Computed values

compound	space group	case	method	remark	magnetic moment [Bohr magnetons per atom]
ZrCe2CaO6	R-3	-	DFT (PBEsol)	-	0.20
Al3Rh2Mn	P4/mmm	+1.5% equibiaxial strain in (001), other strain components zero	revTPSS	-	0.40
LaNi2	Fd-3m	on the lattice of LaRh2	hybrid DFT (HSE06)	-	0.23
stannite-type SnMnCu2Se4	-	biaxial ε∥ = -1%, (001) plane	r2SCAN+rVV10	-	0.62
VO2	Fm-3m	fixed CrO2 cell	rSCAN	-	0.33
GaRu2Cr	Fm-3m	fixed CrMn2Ga cell	r2SCAN-L	-	0.31
CoLuC	P42/mmc	-	BEEF-vdW	-	0.15
Ba2CoI6	C2/m	-	hybrid DFT (HSE06)	-	0.33
FeSc5Te6	P-31m	-	hybrid DFT (HSE06)	-	0.22
Ni10PtFe	C2/m	uniaxial strain ε = -2.4% along [010]	hybrid DFT (HSE06)	-	1.05
AuNi7	Fm-3m	-	DFT (PBEsol)	-	0.50
Sr2CoZnO2Se2	P3m1	-	r2SCAN+rVV10	not the ground state	0.38
InAl2Co5	I4/mmm	-	r2SCAN+SOC	-	0.75
ZrCuSiAs-type CuCeOSe	-	fixed CeCuOTe cell	BEEF-vdW	-	0.25
CrNb3C4	Pm-3m	-	AM05	-	0.26
CrYF6	R-3	biaxial ε∥ = -4.5%, (0001) plane	PBEsol+SOC	-	0.37